| formula | symmetry | case | method | remark | ΔE$_{sub}$ [eV] |
|---|---|---|---|---|---|
| NbSnTe4 | P2/m | In substituting for Sn, 1 in 4 | PBE+D3(BJ) | - | 0.13 |
| beta-cristobalite silica | I$\bar{4}$2d | F$_{O}$, 1 in 16 | DFT (PBEsol) | - | 3.82 |
| Mg$_{2}$C$_{2}$O$_{3}$Se$_{3}$ | C2 | F$_{O}$ (3-fold site), 1 in 9 | DFT (PBE) | - | 1.69 |
| 4H-silicon carbide | - | P$_{C}$ (site 2 of 2), under -1% of biaxial strain in the (0001) plane, 1 in 16 | MACE-MPA-0 (machine-learned potential) | - | 2.67 |
| CuGaSe$_{2}$ (copper gallium diselenide) | P$\bar{4}$m2 | Zn$_{Ga}$, 1 in 8 | r2SCAN meta-GGA | - | -0.04 |
| Si$_{6}$C$_{5}$Ge | P1 | Sb$_{Ge}$, 1 in 4 | r2SCAN meta-GGA | doubtful: it includes the strain energy of another functional's geometry | 2.58 |
| ScGaN$_{2}$ | R$\bar{3}$m | Sn$_{Ga}$, 1 in 7 | LAK | doubtful: it includes the strain energy of another functional's geometry | 2.25 |
| HgInGaTe4 | I-4 | Ge substituting for In, 1 in 5 | r2SCAN meta-GGA | doubtful | 1.59 |